DFT results

r²SCAN+rVV10 run on trigonal potassium niobium vanadium oxide K4Nb4V2O17 (No. 164) finished: bulk modulus B = 76 GPa
GGA-PBE run on PrPt2B (P6222) finished: bulk modulus B = 140 GPa
r²SCAN run on Nb2NiC2 (I4/mmm) finished: bulk modulus B = 257 GPa
r²SCAN+rVV10 run on cubic intermetallic GdBe2 (No. 227) finished: bulk modulus B = 71 GPa
r²SCAN run on PtBe (P63/mmc) finished: bulk modulus B = 191 GPa
r²SCAN run on orthorhombic intermetallic CaAgPb (No. 62) finished: bulk modulus B = 49 GPa
r²SCAN run on cubic intermetallic ScZrBe4 (No. 216) finished: bulk modulus B = 98 GPa
r²SCAN run on LiPd5Zn4 (P4/mmm) finished: bulk modulus B = 132 GPa